Calculations on a Cu substitutional in Si (charge 0, spin 1/2, about Cs symmetry, nucleus: Si with 4 Si at 2.35 to 2.36 Å, 3.86 Å from the atom with the most spin, mean of 2 alike) with PBEsol on HSE06 geometries (remark: not the lowest state that a search found; not HSE06's ground state; a mean over unlike nuclei or directions; may be spin-contaminated; sensitive to the k-mesh; the isotropic part lacks core polarization) yield a ²⁹Si Fermi contact term of -12.3 MHz and a ²⁹Si dipolar hyperfine coupling T (A∥ = a_iso + 2T) of -3.67 MHz.